DFT results

formula; system; theory; remark; stable charge across the gap of monolayer MoS2 [e]
H interstitial near the amorphous SiO2/monolayer MoS2 interface; 7.7 Å into the amorphous SiO2 from interface 2, bonded to 1 O at charge +1, bonded to 1 Si at charge -1; HISS; "one site in one model; shallow levels aren't counted"; 1